Simulation summary

Calculations on InVO2 (C2/m) with r²SCAN+U yield a Vzz at the In nucleus of 6.56 ×10²¹ V/m², an In quadrupolar asymmetry parameter ηQ of 0.46, an In NQCC (absolute value) of 122 MHz, a position of the highest-frequency peak in the indium NQR spectrum of 20.0 MHz, a Vzz at the V nucleus of -7.47 ×10²¹ V/m² and a V quadrupolar asymmetry parameter ηQ of 0.68.
With r²SCAN, we obtain for V12RhGa3 (Pmmm) a Vzz at the Rh nucleus of 0.64 ×10²¹ V/m² and a Rh quadrupolar asymmetry parameter ηQ of 0.30.
With r²SCAN+U, we obtain for Sr2LuCrO6 (C2/m) a Vzz at the Sr nucleus of -1.96 ×10²¹ V/m², a Sr quadrupolar asymmetry parameter ηQ of 0.59, a Sr NQCC (absolute value) of 14.4 MHz, a position of the highest-frequency peak in the strontium NQR spectrum of 2.33 MHz, a Vzz at the Lu nucleus of 6.23 ×10²¹ V/m² and a Lu quadrupolar asymmetry parameter ηQ of 0.81.
With r²SCAN, we obtain for Ti2VGa (P42/mmc) a Vzz at the Ti nucleus of 4.00 ×10²¹ V/m², a Ti quadrupolar asymmetry parameter ηQ of 0.01, a Ti NQCC (absolute value) of 23.9 MHz, a position of the highest-frequency peak in the titanium NQR spectrum of 5.12 MHz, a Vzz at the V nucleus of 0.75 ×10²¹ V/m² and a V quadrupolar asymmetry parameter ηQ of 0.00.